DFT results

When an O atom (bonded to 3 Ga; 2.89 Å from the defect) at an O vacancy holding two H (charge +2; as one H on metal and a hydroxyl; the missing O was bonded to 2 Ga and 1 Zn; nearest metals Zn at 1.7 Å, Ga at 1.8 Å, Ga at 3.0 Å, Ga at 3.1 Å and Ga at 3.6 Å) in amorphous Ga-Zn mixed oxide with a molar Ga-to-Zn ratio of 1:1 is calculated with HSE06 on r²SCAN geometries (remark: such values missed their lab check; a learned potential made the glass; includes a lasting rearrangement of the glass), the ¹⁷O NMR quadrupolar coupling parameter C_Q is 5.42 MHz.
When Ta at the Σ9 (114)[1-10] symmetric tilt grain boundary in fcc Ir (substituting for Ir 2.9 Å from the boundary plane, one solute atom per 1.25 nm²) is calculated with r2SCAN meta-GGA (remark: this method missed its lab check), the E_seg relative to a substitutional site in bulk Ir (negative if bound) is -0.14 eV.
When a complex of Ga-site Sn and the O vacancy in monoclinic Ga2O3 (CN(Ga site) = 4 O at 1.84 Å on average, CN(O site) = 3 Ga at 1.91 Å on average, total moment 1 μ_B in the +2 charge state and 0 μ_B in the +1 charge state, using the metastable structure of the +2 charge state) is calculated with HISS (remark: one charge is never the lowest (negative U); the pair isn't bound at some charges; such values missed their lab check), the Franck–Condon shift dFC in charge state +2, from the geometry of charge state +1 is 1.09 eV, the Huang–Rhys factor for lattice relaxation after the charge-state change +1 → +2, evaluated in charge state +2 is 37, the ħω_eff, charge state q = +2, along the +2/+1 configuration coordinate is 23 meV, the Franck–Condon shift dFC in charge state +1, from the geometry of charge state +2 is 1.18 eV, the Huang–Rhys factor for lattice relaxation after the charge-state change +2 → +1, evaluated in charge state +1 is 38 and the ħω_eff, charge state q = +1, along the +2/+1 configuration coordinate is 26 meV.
We ran r²SCAN+rVV10//rev-vdW-DF2 on the reaction Nb(CH3)3Cl2* → Nb(CH3)2Cl2* + CH3* on Si-terminated NbSi2(10-12) precovered with 13.7 Si per nm² (1.53 nm² cell) (remark: the same calculation in rev-vdW-DF2 missed its lab check on clean surfaces' barriers; an adsorbed state may be short-lived; a ligand has nearly left the adsorbed molecule; the layer has a lower arrangement that the search missed; the barrier may be too high, as the path starts above the reactants' lowest state) and found that its Ea from the adsorbed reactant is 0.88 eV.